r²SCAN predicts that a neutral indium vacancy defect in Sc2In2AlN5 in No. 12 (30-atom supercell, elemental reference states) has a formation energy of 4.8 eV.